Calculated properties

Lu3O6Y [Ia-3] was studied in DFT (r2SCAN), where its mass density equals 8.27 g/cm3, its energy relative to competing phases equals 1 meV/atom and its E_coh equals 7.23 eV/atom.
Heusler Cu2ZrAl [Fm-3m] was studied in DFT (r2SCAN), where its mass density equals 6.82 g/cm3, its energy relative to competing phases equals 7 meV/atom, its E_coh equals 4.66 eV/atom and its N(E_F) equals 0.30 per eV per atom.